DFT results

Q: What does DFT (r2SCAN) give for interstitial O near the interface of HfO2/SiO2 on Si(110) (1.1 Å into the amorphous SiO2 from interface 1, the upper (110) face of Si against SiO2, bonded to 2 Si at charge 0, bonded to 2 Si at charge -2) (remark: one site in one model; a metastable level in HSE06; its rebonding leaves an atom further out short of a bond; the same calculation in HSE06 missed its lab check)?
A: The trap energy ET − EV for the -1/-2 transition, referenced to the Si valence band is 0.28 eV.

Q: What does hybrid DFT (HSE06) give for substitutional Pt on the Si site with added H near the Si3N4/Si(001) interface (depth in Si = 3.9 Å, relative to interface 1) (remark: one site in one model; not checked against measurements)?
A: The trap energy ET − EV for the +1/0 transition, referenced to the Si valence band is 0.23 eV and the trap energy ET − EV for the 0/-1 transition, referenced to the Si valence band is 0.54 eV.

Task: estimate the HISS result for near-interface B_Si–H complex in SiO2/Si(001) model 2 (depth in Si = 2.8 Å, relative to interface 1) (remark: one site in one model; the same calculation in HSE06 missed its lab check).
Answer: trap energy ET − EV for the 0/-1 transition, referenced to the Si valence band 1.14 eV

Q: What does HISS give for a V_O–OH complex near the Si4O5N2/Si(001) interface (0.3 Å into the a-Si4O5N2 from interface 1) (remark: one site in one model; a lower structure may be missing; its depth differs with its charge; the same calculation in HSE06 missed its lab check)?
A: The trap energy ET − EV for the 0/-1 transition, referenced to the Si valence band is 1.25 eV.

Task: estimate the DFT (r2SCAN) result for interstitial H near the interface of Si2N2O on Si(001) (1.3 Å into the Si from interface 2, bonded to 2 Si at charge +1, bonded to 1 Si at charge -1) (remark: one site in one model; the same calculation in HSE06 missed its lab check).
Answer: trap energy ET − EV for the +1/-1 transition, referenced to the Si valence band 0.44 eV

Q: What does TASK give for an O vacancy near the interface of Hf0.5Zr0.5O2/SiO2 on Si(001) (1.7 Å into the amorphous Hf0.5Zr0.5O2 from interface 2, the first interface of SiO2 with Hf0.5Zr0.5O2, at a site bonded to 3 Hf) (remark: one site in one model; a metastable level in HSE06; not converged with the cell's size; a lower structure may be missing; the same calculation in HSE06 missed its lab check)?
A: The trap energy ET − EV for the +2/+1 transition, referenced to the Si valence band is 0.38 eV.

Task: estimate the hybrid DFT (HSE06) result for Zn on Si's site near the interface of pseudomorphic Si0.75Ge0.25 on Si(001) (2.0-Å depth into Si0.75Ge0.25 relative to interface 1, bonded to 4 Si atoms) (remark: one site in one model; this method missed its lab check).
Answer: trap energy ET − EV for the -1/-2 transition, referenced to the Si valence band 0.66 eV and depth of the (-1/-2) transition level below the Si conduction band edge 0.47 eV

Task: estimate the HISS result for interstitial H near the Si(001)/Al2O3 interface (amorphous Al2O3 against the lower Si(001) face, interface 2, 1.0 Å into the Al2O3, with 1 O bond(s) at charge +1 and 1 Si bond(s) at charge -1) (remark: one site in one model; its depth differs with its charge; the same calculation in HSE06 missed its lab check).
Answer: trap energy ET − EV for the +1/-1 transition, referenced to the Si valence band 1.10 eV

Q: What does hybrid DFT (HSE06) give for a Ge vacancy near the interface of pseudomorphic Ge on Si(001) (0.7 Å into the Ge from interface 1, at a site bonded to 2 Ge + 2 Si) (remark: one site in one model; this method missed its lab check)?
A: The trap energy ET − EV for the -1/-2 transition, referenced to the Si valence band is 1.17 eV and the depth of the (-1/-2) transition level below the Si conduction band edge is -0.04 eV.